(111)-oriented Ba3Ta4ReO15 surface (space group P4/mbm); r²SCAN; surface energy: 1.15 J/m2